Sc4PtGe3 (space group Pmm2) | r2SCAN | formation energy per atom: -0.99 eV per atom